HSE06@PBE run on MgGeO₂ (C2/m, no. 12) finished: theoretical minimum direct energy gap = 4.117 eV